First-principles data

CH3C* → CH2C* + H* on the Si-terminated NbSi2(10-12) surface by rev-vdW-DF2 (remark: this method missed its lab check; the barrier may be too low, as DFT didn't follow the whole path) -> activation barrier from the adsorbed reactant 0.81 eV
reaction Mo(CH2CHCH2)Cp(CO)2(g) + 3 CH3CH(CH3)OH(g) → Mo(s) + 3 CH3C(CH3)O(g) + 8/3 CH3CHCH2(g) + 2 CO(g) by ωB97M-V with measured sublimation enthalpies (remark: this method missed its lab check) -> reaction enthalpy at 298 K 0.98 eV
wurtzite Al0.75Sc0.25N with substitutional Be (8.33% of cations) and substitutional O (8.33% of anions), stress-free, one quasi-random Al32Sc12Be4N44O4 cell, single domain by DFT (PBEsol) (remark: the same calculation in r2SCAN+rVV10 missed its lab check) -> piezoelectric constant d33 19.8 pm/V, piezoelectric constant d31 -6.9 pm/V, piezoelectric constant d15 -2.3 pm/V, piezoelectric constant d33,f of a clamped film (along c) 12.18 pm/V
Cl/Si(001)-(2×1), reaction SiCl2(g) + Cl* → SiCl3* (insertion in a surface bond) at a surface Ge atom next to Si, 2.36 nm² cell by HSE06-D3(BJ)//r2SCAN+rVV10 (remark: not checked against measurements) -> adsorption energy before reaction (negative if bound) -0.42 eV, reaction energy (from the separated reactants to the product) -2.10 eV
3C polytype of SiC (F-43m) in which bismuth substitutes for 1.56% of the carbon atoms (7.6×10²⁰ dopants per cm³), periodic array of neutral dopants, at the undoped r2SCAN lattice, site symmetry -43m by DFT (r2SCAN) (remark: not checked against measurements) -> mean nearest-neighbor distance of Bi 2.341 Å, displacement of Bi from the lattice site 0.00 Å, mean nearest-neighbor distance of the replaced atom in the undoped host 1.887 Å
Ru(C(CHCH3)CHCHCHCHCH)(CH2CHCHCH2) (with cyclic C(CHCH3)CHCHCHCHCH) adsorbed on the Ru(10-11) slab by rev-vdW-DF2 (remark: a bond is so stretched that an adsorbate may be little more than its pieces) -> net Bader charge on the adsorbate -0.77 e, work function change on adsorption (one adsorbate per 1.59 nm²) -1.11 eV, highest harmonic wavenumber of the adsorbate 3087 cm-1
bare ruthenium (0001) substrate compared with AlN(0001) whose uppermost Al sites are 75% NH2-capped and 25% NH3-capped, initial uptake of bis(ethylcyclopentadienyl)ruthenium after the inhibitor aniline (100 Pa; a full layer wherever it stays), precursor at 10 Pa by transition-state theory on r2SCAN+rVV10 (no better than guessing on published processes) (remark: this method missed its lab check on sticking probabilities; first steps on ideal surfaces, not a film's selectivity; this approach missed its lab check on selectivity; uptake on AlN may be too low; uptake on Ru(0001) may be too high) -> log10 of the uptake rate on Ru(0001) over that on AlN (150 °C) 36.6, log10 of the uptake rate on Ru(0001) over that on AlN (250 °C) 30.5, log10 of the uptake rate on Ru(0001) over that on AlN (350 °C) 26.3
cleavage of the Si–Si bond in the Si cluster model SiH2(OH)-Si(SiH3)3 by HF in water, 3 further explicit waters, etchant at 1 mol/L, associative path by PBE0-D3(BJ)/SMD//B3LYP-D4 (remark: this method missed its lab check) -> Gibbs energy barrier at 25 °C (largest rise from the reactants or any minimum reached first) 53.3 kJ/mol, log10 of the Eyring rate per bond in s⁻¹ (25 °C, 1 mol/L of etchant) 3.5
amorphous In-Ga-Zn-O (In:Ga:Zn = 5:1:6), O atom (of a hydroxyl; neighbours Zn at 1.94 Å (which has 4 O), Zn at 2.22 Å (5 O), In at 2.26 Å (6 O); H at 0.991 Å; 0.99 Å from the defect) at interstitial H (charge +1; as a hydroxyl; nearest metals Zn at 2.2 Å, Zn at 2.3 Å, Zn at 2.4 Å, In at 2.8 Å and In at 2.9 Å) by LAK on r2SCAN geometries (remark: such values missed their lab check; a learned potential made the glass; the sign means little, as η is near 1) -> quadrupole coupling C_Q of ¹⁷O -4.59 MHz, field-gradient asymmetry η 0.90
free pair of neutral cobalt and indium atoms, lowest electronic state found, classical scattering by the repulsive part of the potential, by centre-of-mass energy by scalar-relativistic ωB97M-V (remark: not checked against measurements) -> momentum-transfer cross section (at 100 eV) 4.37 Å², momentum-transfer cross section (at 300 eV) 2.72 Å², momentum-transfer cross section (at 1000 eV) 1.45 Å², momentum-transfer cross section (at 3000 eV) 0.781 Å²
aqueous conversion of [Cu(C2HO4)(H2O)5]⁺ (octahedral, doublet, ligand bound by 1 carboxyl O, protonated at carboxyl O) to [Cu(C2HO4)(H2O)4]⁺ (square pyramidal, doublet, ligand bound by 1 carboxyl O, protonated at carboxyl O), balanced by liquid water; ligand, in any protonation state: oxalate by ωB97M-V/SMD//B3LYP-D4 with no outer waters (remark: not checked against measurements) -> standard Gibbs energy change at 25 °C 2.3 kJ/mol
ZB GaAs, N interstitial migration, path: the lowest for long-range travel, charge 0 by DFT (PBEsol) -> migration barrier 0.92 eV
amorphous HfO2 with 6.7 OH/nm², reaction [C6H5S]* + Hf(NMe2)4 → NMe2* + [C6H5S]Hf(NMe2)3 (Hf(NMe2)4 = tetrakis(dimethylamido)hafnium) at a full inhibitor layer of benzenethiol (bound by PhSH + OH* → C6H5S* + H2O; 4.2 per nm²), 1.19 nm² cell by rev-vdW-DF2//r2SCAN+rVV10 (remark: not checked against measurements; from a constrained structure, not a true saddle; one patch of a glass that a learned potential made) -> transition-state energy (relative to the separated reactants) 1.76 eV, activation barrier (from the adsorbed state) 2.45 eV
gas-phase dissociation GeMe3(tBu) → GeMe3 + tBu by ωB97M-V//ωB97X-D3(BJ) (remark: not checked against measurements) -> bond dissociation energy at 0 K 3.08 eV
amorphous Al2O3 with 7.2 OH/nm², reaction O-H* + MoO2Cl2 → O-MoO2Cl* + HCl at a full inhibitor layer of CF3COOH (bound by CF3COOH + OH* → C2O2F3* + H2O; 3.6 per nm²), 1.11 nm² cell by r2SCAN+rVV10 (remark: an unconfirmed saddle; one patch of a glass that a learned potential made; the slab has a lower form) -> reacting H-Cl distance at the transition state 1.38 Å, reacting Mo-O distance at the transition state (shorter of two) 2.01 Å, reacting Mo-O distance at the transition state (longer of two) 2.99 Å, reacting O-H distance at the transition state 1.49 Å, reacting Mo-Cl distance at the transition state 2.80 Å
the reaction Hacac* → acac* + H* on Ru/Si-terminated CsCl-type RuSi(110), Hacac: acetylacetone (enol), acac: acetylacetonate by RPBE//rev-vdW-DF2 (remark: not checked against measurements) -> reaction energy (each species adsorbed separately) -0.11 eV
α-cristobalite SiO2(101) surface with 4.9 single silanol groups per nm², N atom (in C9H24HfN3; bonded to 2 C and Hf; one of 3 alike) of the adsorbed product of the step O-H* + Hf(NEtMe)4 → O-Hf(NEtMe)3* + HNEtMe, coverage 0.61 per nm² by r2SCAN ΔSCF on r2SCAN+rVV10 geometries (remark: its lab check passed, but had no case like this; the product may have lower forms) -> core-level N 1s binding energy (from the vacuum level of the adsorbate-free surface, calibrated to one measured line) 402.93 eV
isolated slab with 5 metal-atom layers built from bulk P21/c ZrO2 in the (-111) orientation, at +1.5% biaxial strain, bare by one-shot HSE06 on r2SCAN+rVV10 orbitals and geometries (remark: not checked against measurements; the k-mesh can miss a band edge) -> ionisation energy (mean of both faces) 7.52 eV, electron affinity (mean of both faces) 2.38 eV, calculated band gap (counting any surface states) 5.14 eV
bare Co(0001), ordered monolayer of the phosphonic acid C12H27O3P (R-PO(OH)2 → RPO3* + H2, R = dodecyl), 4.76 molecules per nm², 1 per cell by rev-vdW-DF2 (remark: this kind of calculation missed its lab check; such tilts were far too large) -> tilt of the tails from the surface normal 36 degrees
ferroelectric LiTaO3 [R3c], Sb on Li's site by DD-RSH-CAM (remark: this charge state isn't settled) -> distance from the Sb atom to its nearest neighbour, O (charge +4) 1.94 Å, displacement of the Sb atom from the lattice site (charge +4) 0.19 Å, distance from the Sb atom to its nearest neighbour, O (charge +2) 2.17 Å, displacement of the Sb atom from the lattice site (charge +2) 0.05 Å
clean NiAl(110), surface Al atom (bonded to 6 Ni and 4 Al, and to N of the adsorbate; 0.1 Å above the adsorbate-free surface's top heavy atom) beside intact adsorbed NO, coverage 1.08 per nm² by r2SCAN ΔSCF on r2SCAN+rVV10 geometries (remark: its lab check passed, but had no case like this; its calibration, in a metal, may not carry over) -> core-level Al 2p3/2 binding energy (from the Fermi level, calibrated to one measured line) 72.94 eV
cyclo[CH(SiI)CHCHCHCH] ring adsorbed on Si-terminated PtSi(011) (b < a < c setting) by rev-vdW-DF2 (remark: this method missed its lab check; some starts fell apart, so it may be short-lived) -> formation energy (against HI(g), SiH4(g), CH4(g) and H2(g)) 3.14 eV
CN* on Al-terminated θ-CuAl2(001), 1.46 nm² cell by RPBE//rev-vdW-DF2 (remark: not checked against measurements; the surface itself rearranges) -> mean formation energy per adsorbate (4.1 per nm², against CH4(g), NH3(g) and H2(g)) 2.64 eV, mean formation energy per adsorbate (6.8 per nm², against CH4(g), NH3(g) and H2(g)) 2.83 eV
β-Si3N4 [P63/m, #176], Au dopant on a Si site, charge -3, Au relaxed off the site, no free-carrier scattering, 1e20 defects/cm³, averaged over directions by PBEsol (partly with r2SCAN force constants) + T-matrix and Boltzmann transport (remark: the same calculation in r2SCAN missed its lab check on dopants that give free carriers; this method makes the pure crystal's conductivity far too high) -> lattice thermal conductivity at 300 K (with only the defect's mass change) 57.0 W/(m K)